4H-carborundum (P63mc), manganese interstitial, 4H polytype, charge +1, no free-carrier scattering, 1e20 defects/cm³ by PBEsol (partly with r2SCAN force constants) + T-matrix and Boltzmann transport (remark: the same calculation in r2SCAN missed its lab check on dopants that give free carriers; the defect's scattering is probably a little low) -> lattice thermal conductivity perpendicular to the c axis at 300 K 221 W m-1 K-1, κL ∥ c at 300 K 193 W m-1 K-1